DFT results

Compound & Symmetry & experiment & Functional & Result \\
\hline
orthorhombic Ca5 Sb2 Te2 & Cmce & - & r2SCAN+rVV10 & average Bader volume of Ca 15.4 Å^3; average Bader volume of Sb 48.0 Å^3; average Bader volume of Te 53.2 Å^3 \\
rhombohedral In1 Li8 O6 & R$\bar{3}$ & - & DFT-r2SCAN & principal component of the electric field gradient at the indium site -1.87 ×10²¹ V/m²; In quadrupolar asymmetry parameter η$_{Q}$ 0.00; absolute value of the nuclear quadrupole coupling constant of indium 35.0 MHz; max. NQR freq. (In) 5.83 MHz; principal component of the electric field gradient at the oxygen site 5.62 ×10²¹ V/m²; O quadrupolar asymmetry parameter η$_{Q}$ 0.21 \\
hexagonal C1 Nb2 Zn1 & P6$_{3}$/mmc & - & DFT-r2SCAN & orbital-resolved DOS at E$_{F}$ for Nb 4d (eV⁻¹ per Nb atom) 0.52; orbital-resolved DOS at E$_{F}$ for Zn 3d (eV⁻¹ per Zn atom) 0.009; orbital-resolved DOS at E$_{F}$ for C 2p (eV⁻¹ per C atom) 0.031 \\
ZnNiHfO4 & Imma & - & DFT-HSE06 & theoretical E$_{g}$^dir 4.16 eV; theoretical electronic band gap E$_{g}$ with SOC included 4.16 eV \\
monoclinic Ba6 Ge2 O1 & P2$_{1}$/c & - & DFT-r2SCAN & electron m* at 23° relative to [101] 0.53 m₀; m$_{e}$*[010] 0.71 m₀; electron m* at 13° relative to [10$\bar{1}$] 1.2 m₀ \\
hexagonal Mg2 O8 V3 & P6$_{3}$mc & - & r2SCAN+U & single-crystal elastic constant C11 304 GPa; single-crystal elastic constant C12 117 GPa; single-crystal elastic constant C13 92.6 GPa; single-crystal elastic constant C33 198 GPa; single-crystal elastic constant C44 50.2 GPa \\
cubic Au1 La1 Sn1 Sr1 & F$\bar{4}$3m & - & DFT-r2SCAN & fraction of incident sunlight absorbed by an opaque specimen 43 %; luminous transmittance of a 10 nm thick film 21 %; average imaginary part of the interband relative permittivity (800–2500 nm) 44 \\
MgHfIrPd & F-43m & - & DFT-r2SCAN & average Bader volume of Mg 5.2 Å^3; average Bader volume of Hf 12.8 Å^3; average Bader volume of Ir 26.8 Å^3; average Bader volume of Pd 21.1 Å^3 \\
monoclinic Bi5 Cs1 S8 & C2/m & - & r2SCAN+rVV10 & single-crystal elastic constant C44 14.6 GPa; single-crystal elastic constant C55 18.4 GPa; single-crystal elastic constant C66 16.2 GPa; single-crystal elastic constant C15 2.2 GPa; single-crystal elastic constant C25 5.4 GPa; single-crystal elastic constant C35 12.9 GPa \\
tetragonal Cu1 F5 Rb3 & P4/mbm & - & r2SCAN shifted to the HSE06 gap & refractive index n (λ → ∞) 1.45; high-frequency dielectric constant 2.09; n at 589 nm 1.45; Δn(λ → ∞) 0.008; optical birefringence at 589 nm 0.009; ν$_{d}$ 81 \\
cubic Fr$_{2}$AgCmCl$_{6}$ & Fm$\bar{3}$m & - & r2SCAN+rVV10 & heat of formation -2.15 eV atom⁻¹ \\
triclinic B1 F5 Tl1 & P$\bar{1}$ & - & DFT-r2SCAN & hull distance 24 meV atom⁻¹; cohesive energy (E$_{coh}$) 4.43 eV atom⁻¹; theoretical density 4.78 g/cm3; formation energy per atom including spin-orbit coupling -2.595 eV atom⁻¹ \\
monoclinic Hf2 Pd2 Zn3 & C2/m & - & DFT-r2SCAN & CIE 1976 lightness 78; CIE a* 3; CIELAB b* 5; chroma (C*$_{ab}$) 6 \\
Ba2Pd2Al & R-3m & - & r2SCAN+rVV10 & width of the photon-energy range with hyperbolic dispersion 0.00 eV; average imaginary part of the interband relative permittivity (800–2500 nm) 24 \\
SrScAu2 & Fm-3m & - & DFT-r2SCAN & CIE 1976 lightness 75; CIE a* 3; CIELAB b* 5; chroma (C*$_{ab}$) 6 \\
spinel CdAl$_{2}$S$_{4}$ & - & density 3.65 g/cm³ (spinel, metastable high-pressure phase, X-ray density); CdAl2S4 (defect chalcopyrite, I-4): bulk modulus 44.6 GPa (second-order Birch-Murnaghan fit, high-pressure X-ray diffraction) & DFT-r2SCAN & elastic shear modulus 36.3 GPa; E-modulus 95.7 GPa; Poisson's ratio ν 0.32; theoretical density 3.58 g/cm3; bulk modulus of elasticity 88.4 GPa; universal elastic anisotropy (A$_{U}$) 1.8 \\
tetragonal Li4 S1 Te1 & P4/mmm & - & DFT-r2SCAN & average Bader volume of Li 3.8 Å^3; average Bader volume of Te 55.5 Å^3; average Bader volume of S 43.4 Å^3 \\
LiAc2PdO6 & P21/c & - & DFT-r2SCAN & mean atomic volume 12.6 Å³ per atom \\
rhombohedral As3 P1 S4 Y8 & R$\bar{3}$m & - & DFT-r2SCAN & single-crystal elastic constant C11 165 GPa; single-crystal elastic constant C12 44.3 GPa; single-crystal elastic constant C13 59.2 GPa; single-crystal elastic constant C33 143 GPa; single-crystal elastic constant C44 76.0 GPa; single-crystal elastic constant C14 -21.6 GPa \\
Sc4Pd15Sn & P4/mmm & - & DFT-r2SCAN & resistivity–mean free path product along the worst axis 22.8 ×10⁻¹⁶ Ω m² \\
monoclinic C$_{15}$H$_{12}$BrNO & P2$_{1}$ & - & r2SCAN+rVV10 & hull distance 232 meV atom⁻¹; cohesive energy (E$_{coh}$) 5.15 eV atom⁻¹; theoretical density 1.67 g/cm3 \\
hexagonal Ga1 Zn5 & P$\bar{6}$2m & - & DFT-r2SCAN & Zn 3d electron count per atom (filled states) 10; E$_{F}$-referenced center of mass of the occupied Zn 3d partial DOS -8.06 eV; Ga 4s electron count per atom (filled states) 1.6; E$_{F}$-referenced center of mass of the occupied Ga 4s partial DOS -7.23 eV; Ga 4p electron count per atom (filled states) 3.5; E$_{F}$-referenced center of mass of the occupied Ga 4p partial DOS -4.10 eV \\
triclinic Ni2 Pd1 Se4 & P$\bar{1}$ & - & DFT-r2SCAN & compression modulus 81 GPa \\
Ca2RhTaO6 & P21/c & - & DFT-r2SCAN & electron effective mass for density of states calculations 1.2 m₀; conduction band effective density of states N$_{c}$ at 300 K 3.2e+19 per cm³; CB1–CB2 separation 0.00 eV; m$_{h}$ 4.1 m₀; hole density-of-states effective mass 12 m₀; effective density of states for holes at T = 300 K 1e+21 per cm³ \\
hexagonal Al1 Au1 Y1 & P$\bar{6}$2m & - & DFT-r2SCAN & mean atomic volume 20.8 Å³ per atom \\
monoclinic Au4 Ga1 Ge1 & P2/m & - & DFT-r2SCAN & average Bader charge of Au -0.33 e; average Bader charge of Ga 0.76 e; average Bader charge of Ge 0.55 e \\
orthorhombic Ca1 Cu6 Mg6 & Immm & - & DFT-r2SCAN & principal component of the electric field gradient at the calcium site 0.50 ×10²¹ V/m²; Ca quadrupolar asymmetry parameter η$_{Q}$ 0.99; absolute value of the nuclear quadrupole coupling constant of calcium 0.496 MHz; max. NQR freq. (Ca) 0.095 MHz \\
CsMnCl3 & R-3m & - & DFT-HSE06 & theoretical band gap 5.37 eV \\
tetragonal Br4 Cl2 Rb2 Se1 & I4/mmm & - & r2SCAN+rVV10 & Se–Cl nearest-neighbor distance 2.42 Å; Se–Br nearest-neighbor distance 2.58 Å; Rb–Br nearest-neighbor distance 3.63 Å \\
monoclinic Mg1 Y2 Zn4 & C2/m & - & DFT-r2SCAN & single-crystal elastic constant C46 -11.2 GPa \\
tetragonal Ge1 Mn4 Ni2 Si1 & P$\bar{4}$m2 & - & DFT-r2SCAN & CIE 1976 lightness 76; CIE a* 2; CIELAB b* 0.00; chroma (C*$_{ab}$) 2 \\
tetragonal Al1 Pt5 Y1 & P4/mmm & - & DFT-r2SCAN & average Bader volume of Y 12.2 Å^3; average Bader volume of Pt 20.3 Å^3; average Bader volume of Al 4.3 Å^3 \\